Computed values

* Ni₈IrTa₂ (#12), (001) plane strained biaxially by +1.5%, remaining dimensions unchanged: r²SCAN density of states within about 0.4 eV of the Fermi level 1.012 states/eV per atom, energy relative to the unstrained cell 9.233 meV/atom, mean in-plane stress, positive in tension 7.820 GPa
* RhPd₃La₄ (#8), atomic ordering with Cc symmetry: r²SCAN density of states within about 0.4 eV of the Fermi level 0.682 states/eV per atom, energy relative to the Cm order -3.498 meV/atom
* In₄AuAg (#40): GGA-PBEsol (remark: doubtful) density of states within about 0.4 eV of the Fermi level 0.327 states/eV per atom
* VMoS3Se (P3m1): TM density of states within about 0.4 eV of the Fermi level 0.243 states/eV per atom, spin polarisation near the Fermi level -38.92 %, largest spin moment on one atom 0.897 μB
* Rh6PdCu (C2/m): r2SCAN+SOC density of states within about 0.4 eV of the Fermi level 1.291 states/eV per atom
* InCo₆Fe₅ (#71), +1.6% isotropic strain within the (001) plane: HISS density of states within about 0.4 eV of the Fermi level 0.176 states/eV per atom, spin polarisation near the Fermi level 21.91 %, largest spin moment on one atom 3.347 μB
* AgNiPt₄ (#123), ferromagnetic order: r²SCAN density of states within about 0.4 eV of the Fermi level 0.895 states/eV per atom, spin polarisation near the Fermi level -18.22 %, largest spin moment on one atom 1.043 μB
* SnNi₁₀SiSe₄ (#65), uniaxial strain ∥ [001]: -0.8%: N12 density of states within about 0.4 eV of the Fermi level 0.593 states/eV per atom
* CoZrGe (#62), uniaxial strain ∥ [010]: -1%: r²SCAN density of states within about 0.4 eV of the Fermi level 0.661 states/eV per atom, energy relative to the unstrained cell 0.850 meV/atom, uniaxial stress, positive in tension -1.917 GPa
* Ru₁₂Mo (#204), (001) plane strained biaxially by +1.5%, remaining dimensions unchanged: GGA-PBEsol density of states within about 0.4 eV of the Fermi level 1.147 states/eV per atom, energy relative to the unstrained cell 12.32 meV/atom, mean in-plane stress, positive in tension 9.892 GPa
* YMn3Ga9 (C2/m), on the lattice of YMn3Al9: HISS density of states within about 0.4 eV of the Fermi level 0.285 states/eV per atom, spin polarisation near the Fermi level -24.01 %, largest spin moment on one atom 3.681 μB
* Ag₁₂NbZrSb₂ (#139): HSE density of states within about 0.4 eV of the Fermi level 0.476 states/eV per atom
* CuCo₄Se₈ (#216), uniaxial strain ∥ [001]: +1.2%: GGA-PBEsol density of states within about 0.4 eV of the Fermi level 0.546 states/eV per atom, energy relative to the unstrained cell 0.449 meV/atom, uniaxial stress, positive in tension 0.713 GPa
* RhMnAsO (#59), AFM ↑↓↑↓: r²SCAN density of states within about 0.4 eV of the Fermi level 0.228 states/eV per atom, largest spin moment on one atom 4.201 μB, energy relative to the parallel start -60.29 meV per Mn atom
* HfZr₃Se₂Te₆ (#10), -2.4% isotropic strain within the (010) plane: rev-vdW-DF2 density of states within about 0.4 eV of the Fermi level 0.314 states/eV per atom, energy relative to the unstrained cell 7.577 meV/atom, mean in-plane stress, positive in tension -1.865 GPa
* Nb2AlW12 (I4/m), +1.5% shear strain between [110] and [001]: HSE density of states within about 0.4 eV of the Fermi level 0.477 states/eV per atom, energy relative to the unstrained cell 1.146 meV/atom, shear stress 1.586 GPa